{"compound": "Mg3P4W", "space_group": "P1", "method": "r²SCAN+rVV10", "ΔE_f [eV atom⁻¹]": -0.5}